SrCu [I4/mmm, tetragonal]
functional: DFT-r2SCAN
E_f: 0.02 eV/atom

SrAu5Zn [I-4m2, tetragonal], P = 5 GPa
functional: DFT-PBEsol
remark: doubtful
density of states N(E) averaged over approximately EF ± 0.2 eV: 0.411 states/eV per atom